{"compound": "substitutional Co on Mo sites at the (114)[1-10] symmetric tilt grain boundary of C11b-MoSi2", "system": "A = 0.81 nm² per solute", "method": "r2SCAN meta-GGA", "remark": "not checked against measurements", "minimum segregation energy over all sites, relative to a substitutional site in bulk MoSi2 (negative if bound) [eV]": -1.74}